Computed values

Q: What does LAK on r²SCAN geometries give for a Ga atom (bonded to 4 O; to 5 O without the defect; 2.22 Å from the defect) at an O vacancy holding one H (charge +1; as H on metal; the missing O was bonded to 3 Ga; nearest metals Ga at 1.9 Å, Ga at 2.2 Å, Ga at 2.2 Å, Ga at 3.2 Å and Ga at 3.4 Å) in amorphous Ga2O3 (remark: such values missed their lab check; a learned potential made the glass)?
A: The ⁷¹Ga quadrupole coupling constant (C_Q) is 52.5 MHz.

Task: estimate the HSE06 on r²SCAN geometries result for a Ga atom (bonded to 4 O; 3.04 Å from the defect) at an O vacancy with one H 2.2 Å away (charge -1; as H on metal; the missing O was bonded to 2 Ga and 1 Zn; the metals nearest to the vacant site are Ga at 1.6 Å, Ga at 1.7 Å, Zn at 2.4 Å, Ga at 3.0 Å and Ga at 3.1 Å) in amorphous GaZnO_x (Ga/Zn = 5/1) (remark: such values missed their lab check; a learned potential made the glass; metals trap two of the electrons).
Answer: ⁷¹Ga quadrupole coupling constant (C_Q) 14.2 MHz

Task: estimate the HSE06 on r²SCAN geometries result for a Ga atom (bonded to 4 O at 1.80 to 1.87 Å) (the lower in coupling of 2 such) in amorphous In-Ga oxide (In:Ga = 1:2) (defect-free, quenched sample 8) (remark: such values missed their lab check; a learned potential made the glass).
Answer: ⁷¹Ga quadrupole coupling constant (C_Q) 13.9 MHz

Q: What does HSE06 on r²SCAN geometries give for a Ga atom (neighbours O at 1.87, 1.90, 1.92, 1.95 and 2.09 Å; nearest metal Ga at 2.94 Å; 2.3 Å from the defect) at interstitial H (charge +1; as a hydroxyl; nearest metals Ga at 2.3 Å, Zn at 2.5 Å, Zn at 2.5 Å, Ga at 2.9 Å and Ga at 3.1 Å) in amorphous GaZnO_x (Ga/Zn = 2/1) (remark: such values missed their lab check; a learned potential made the glass)?
A: The ⁷¹Ga quadrupole coupling constant (C_Q) is 33.6 MHz and the quadrupolar asymmetry is 0.43.